DFT results

formula & space group & method & volume per atom [Å³ per atom] \\
\hline
RuCo2CuAl4 & I4/mmm & PET-OMat-S (machine-learned potential) & 12.5 \\
Zr2VCo3 & P6_3/mmc & DFT-PBEsol & 13.8 \\
In3GaN4 & I-42m & DFT-r2SCAN & 14.5 \\
Sr2MgS2I2 & I4/mmm & MACE-MPA-0 (machine-learned potential) & 29.9 \\
Na3Sr3As2Sb & P-62m & DFT-HSE06 & 28.5 \\
Be2CdSe3 & Fdd2 & DFT-HSE06 & 20.4 \\
BeCd4SSe4 & R3m & DFT-HSE06 & 25.8 \\
Sr2Pb4Te3Se3 & C2/m & DFT-PBEsol & 31.7 \\